DFT results

We ran DFT (r2SCAN) on bcc Mo Σ3 (112)[1-10] symmetric tilt grain boundary containing B solute (solute coverage of one atom per 0.73 nm²) (remark: only its sign was checked against measurements) and found that its Rice-Wang ΔW_sep per solute, most favorable free-surface site on either side of the fracture (< 0 embrittling) is -0.96 eV and its change in the Griffith work of interfacial separation due to the solute (most stable site on either fracture surface) is -0.21 J/m^2.